Computed values

Task: estimate the ωB97X-D3(BJ) result for the gas-phase protolysis MoH2(EtCp)2 + HI → MoH(EtCp)2I + H2.
Answer: length of the new molybdenum–iodine bond in the first reaction product 2.78 Å, Mayer bond order (MBO) of the newly formed Mo–I bond in the first product 0.86, net atomic charge of Mo in the first product by Hirshfeld partitioning 0.39 e, internuclear distance R(H–H) of the bond created in the second product 0.76 Å and Mayer bond order of the new H-H bond in the second product 1.00